{"formula": "Heusler Ga2IrLi", "xc": "PW91", "N(E) within ~0.2 eV of EF [states/eV per atom]": 0.420, "average Fermi velocity [10⁵ m/s]": 7.633}
{"formula": "trigonal Pt2Se6V", "sg": "P-3m1", "xc": "rev-vdW-DF2", "N(E) within ~0.2 eV of EF [states/eV per atom]": 0.404, "spin polarization P close to the Fermi level [%]": 67.87, "largest on-site spin moment [μB]": 1.462}
{"formula": "RhPt", "sg": "P4/mmm", "case": "-0.8% biaxial strain in the (110) plane", "xc": "PBEsol", "N(E) within ~0.2 eV of EF [states/eV per atom]": 1.693, "strain-induced change in total energy [meV atom⁻¹]": 2.240, "mean in-plane stress σ∥ (positive = tensile) [GPa]": -3.307}
{"formula": "rhombohedral AlLa2O6Ru", "sg": "R-3", "case": "uniaxial strain ε = -0.5% along [0001]", "xc": "r²SCAN", "N(E) within ~0.2 eV of EF [states/eV per atom]": 0.422, "spin polarization P close to the Fermi level [%]": -99.86, "largest on-site spin moment [μB]": 0.738}
{"formula": "BiNbTe2", "sg": "P-3m1", "xc": "optB86b-vdW", "N(E) within ~0.2 eV of EF [states/eV per atom]": 0.947, "average Fermi velocity [10⁵ m/s]": 3.312}
{"formula": "TaVWN3", "sg": "Amm2", "case": "-1.2% uniaxial strain along [001]", "xc": "r²SCAN", "N(E) within ~0.2 eV of EF [states/eV per atom]": 0.405, "strain-induced change in total energy [meV atom⁻¹]": 2.667, "uniaxial stress (tension positive) [GPa]": -7.129}
{"formula": "rhombohedral CoNiSi2V2", "sg": "R3m", "xc": "PBE", "N(E) within ~0.2 eV of EF [states/eV per atom]": 0.961, "spin polarization P close to the Fermi level [%]": 50.20, "largest on-site spin moment [μB]": 0.406}
{"formula": "hexagonal N3TaW2", "sg": "P-6m2", "case": "+1% biaxial strain parallel to (0001)", "xc": "PBE", "N(E) within ~0.2 eV of EF [states/eV per atom]": 0.432, "strain-induced change in total energy [meV atom⁻¹]": 3.783, "mean in-plane stress σ∥ (positive = tensile) [GPa]": 6.232}
{"formula": "rock-salt CTa", "sg": "Fm-3m", "xc": "LDA", "N(E) within ~0.2 eV of EF [states/eV per atom]": 0.310, "average Fermi velocity [10⁵ m/s]": 9.635}
{"formula": "tetragonal Al2NbRu4Ti", "sg": "P4/mmm", "xc": "PBE", "N(E) within ~0.2 eV of EF [states/eV per atom]": 0.568}
{"formula": "tetragonal AlPrSn", "sg": "I41md", "case": "-1.5% biaxial strain parallel to (001)", "xc": "PBE", "N(E) within ~0.2 eV of EF [states/eV per atom]": 2.162, "spin polarization P close to the Fermi level [%]": 81.64, "largest on-site spin moment [μB]": 2.124, "strain-induced change in total energy [meV atom⁻¹]": 3.648, "mean in-plane stress σ∥ (positive = tensile) [GPa]": -1.420}
{"formula": "tetragonal NW", "sg": "I4/mmm", "xc": "PBE", "N(E) within ~0.2 eV of EF [states/eV per atom]": 0.397}
{"formula": "hexagonal HfN", "sg": "P63/mmc", "xc": "PBE", "N(E) within ~0.2 eV of EF [states/eV per atom]": 0.370}
{"formula": "Ru4Ir", "sg": "Cm", "case": "+3% uniaxial strain along [010]", "xc": "r²SCAN", "N(E) within ~0.2 eV of EF [states/eV per atom]": 0.754}
{"formula": "CaC2-type C2Y", "xc": "rev-vdW-DF2", "N(E) within ~0.2 eV of EF [states/eV per atom]": 0.254, "average Fermi velocity [10⁵ m/s]": 9.323}
{"formula": "Ca2TiMnO6", "sg": "P4/mmm", "xc": "PW91", "remark": "not the ground state; doubtful", "N(E) within ~0.2 eV of EF [states/eV per atom]": 0.068, "spin polarization P close to the Fermi level [%]": 85.57}